First-principles data

Task: estimate the LAK on r2SCAN geometries result for InAs:Se (F-43m, N_Se = 6.6×10²⁰ cm⁻³, 3.7% of As sites) (ordered neutral dopants, r2SCAN+rVV10 lattice parameters of the pristine host, spin-orbit coupling neglected) (remark: not checked against measurements; the sampled k-points may miss some valleys).
Answer: Fermi level position above the CBM 1.227 eV

Q: What does r2SCAN give for an O atom (bonded to 1 In and 2 Ga; to 1 In, 2 Ga and 1 Zn without the defect; 2.85 Å from the defect) at an O vacancy (charge +2; the missing O was bonded to 2 In and 2 Ga; nearest metals In at 2.3 Å, Ga at 2.5 Å, In at 2.6 Å, Ga at 3.0 Å and Ga at 3.3 Å) in low-density a-InGaZnO₄ (ρ = 5.53 g/cm³) (remark: not checked against measurements; a learned potential made the glass; without the cell's charged background, about 0.2 eV higher per unit of positive charge; with the core hole its sign may differ)?
A: The initial-state contribution to the O 1s binding energy shift from the average over O atoms in the defect-free film is -0.19 eV and the initial-state chemical shift of the O 1s XPS binding energy from the same atom's defect-free value is 0.23 eV.

Task: estimate the scalar-relativistic PBE0 result for a neutral N atom interacting with a neutral Rb atom in vacuum (lowest state found, referenced to the free atoms) (remark: not checked against measurements).
Answer: potential energy of interaction with the atoms 0.45 Å apart 763.5 eV, potential energy of interaction with the atoms 0.5 Å apart 567.4 eV, potential energy of interaction with the atoms 0.6 Å apart 332.7 eV, potential energy of interaction with the atoms 0.7 Å apart 202.0 eV, potential energy of interaction with the atoms 0.8 Å apart 121.6 eV and potential energy of interaction with the atoms 0.9 Å apart 72.25 eV

Task: estimate the RPBE ΔSCF on r2SCAN+rVV10 geometries result for a C atom (in C3H7Cl2Si; bonded to 2 H, C and Si) of reacted Si(nPr)Cl3 (split into C3H7Cl2Si (on Ti) and Cl (on Ti)) on bare, unpassivated (100) TiN (at a coverage of 0.86/nm²) (remark: not checked against measurements; other products may be lower; the hole is probably overscreened in this small cell; a charge-transfer final state, so the main line may lie higher).
Answer: core-level C 1s binding-energy shift (relative to C bonded to 2 H, C and Si in gaseous Si(nPr)Cl3, after adding the adsorbate-free surface's work function) -3.39 eV

Task: estimate the r2SCAN result for an excess carbon atom in a-TiSi (in one cell, at the most stable site, with nearby atoms Si 1.84, Ti 2.04, Ti 2.09, Ti 2.19, Ti 2.20, Ti 2.32 Å away, without zero-point energy) (remark: not checked against measurements; a learned potential made the glass).
Answer: solution energy at the most stable site (per atom, from diamond) -0.76 eV

Q: What does r2SCAN-D4//ωB97X-D3(BJ) give for cleavage of the GeH₂–GeH₃ bond in gas-phase GeH₂(GeH₃) (remark: not checked against measurements)?
A: The dissociation energy at 0 K is 2.07 eV.

Task: estimate the a collision-limit estimate on ωB97M(2)//PBE0-D3(BJ) result for the gas-phase reaction ScCp2(CF3) → ScCp2 + CF3 (remark: not checked against measurements).
Answer: upper-bound log10 k(p→∞) at 200 °C, with k in s⁻¹ -17.9, upper-bound log10 k(p→∞) at 300 °C, with k in s⁻¹ -11.5 and upper-bound log10 k(p→∞) at 400 °C, with k in s⁻¹ -7.0

Task: estimate the HSE06 on r2SCAN geometries result for an In atom (bonded to 6 O; to 5 O without the defect; 2.87 Å from the defect) at interstitial H (charge -1; as a hydroxyl; nearest metals In at 2.7 Å, In at 2.8 Å, In at 2.9 Å, Ga at 2.9 Å and Ga at 2.9 Å) in amorphous phase of In-Ga-Zn-O with 2:1:1 cation stoichiometry (remark: such values missed their lab check, which had only other elements; a learned potential made the glass; metals trap two of the electrons, and in HSE06 such forms are almost never as stable as charge +1; includes a lasting rearrangement of the glass; the sign means little, as η is near 1).
Answer: ¹¹⁵In NQCC (C_Q) -260 MHz

Q: What does CCSD(T)//PBE0-D3(BJ) give for the gas-phase reaction TaMe5 + HF → TaMe4F + CH4 (remark: not checked against measurements; the reactants first form a complex; the barrier from the reactants' complex may be much higher)?
A: The ΔH‡ (298 K), one step, relative to separated reactants is -6.3 kJ/mol.

Q: What does r2SCAN give for the bcc Mo(110) / P-3m1 Pt2Al3(11-20) junction (listed from the bottom up, matched at 11:2 surface cells, strained by up to 0.6%, each crystal's close-packed rows turned from the last one's by 9°) (remark: an idealized interface)?
A: The interface plane spacing, Mo (lower) / Pt₂Al₃ (upper) is 2.34 Å, the nearest-neighbour Mo–Al distance from the lower Mo to the upper Pt₂Al₃ is 2.59 Å and the nearest-neighbour Mo–Pt distance from the lower Mo to the upper Pt₂Al₃ is 2.65 Å.

Q: What does RPBE//rev-vdW-DF2 give for a (001)-oriented molybdenum disilicide surface in #139 (outer planes as cut: Si/Si/Mo/Si at depths of 0.0/1.3/2.6/3.9 Å, axes: 3.2 × 3.2 × 7.9 Å) (remark: not checked against measurements)?
A: The surface energy (at mid-range chemical potentials) is 2.74 J/m2.

Q: What does PBE0-D3(BJ) give for the gas-phase reaction BiH2(CF3) → BiH2 + CF3 (remark: not checked against measurements)?
A: The enthalpy of bond dissociation at 298 K is 193.7 kJ/mol and the reaction entropy at a temperature of 298 K and a pressure of 1 bar is 157 J/(mol K).

Task: estimate the ωB97X-D3(BJ) result for gaseous CF3SH (name: trifluoromethanethiol).
Answer: C–F bond length 1.338 Å, C–S separation 1.802 Å and S–H separation 1.339 Å

Q: What does B3LYP-D4/C-PCM give for the first transition structure for hydrolytic scission of the Ga-P bond of Ga(OH)₂(H₂O)-PH₂, a molecular model of GaP, in water (4 further explicit waters, in pure water, hydrolysis; at this point: 2 H transfers)?
A: The gallium–phosphorus separation along the bond to the leaving group is 2.373 Å and the imag. freq. (abs. value) is 1127 cm^-1.

Q: What does PBEsol give for the band of the O-H stretch of OH bonded to Hf and Si (one mode per cell) at the reacting site after the step Hf-O-H* + SiH3(NiPr2) → Hf-O-SiH3* + HNiPr2 (earlier: HfCl4 binds at O-H and loses Cl as HCl, then H2O replaces the grafted group's Cl with OH, releasing HCl (three times)) on α-cristobalite SiO2(101) with 4.9 single silanols per nm² (1.6 nm² cell) (remark: the product may have lower forms)?
A: The d_avg of the bonds involved in the stretching mode is 0.983 Å.

Task: estimate the PBEsol + defect scattering theory result for Ru_Al in zirconium trialuminide in #139 (4c sublattice of Al, Strukturbericht D0_23) (remark: not checked against measurements).
Answer: direction-averaged residual resistivity per atomic percent in the dilute limit 49.1 μΩ cm per at.%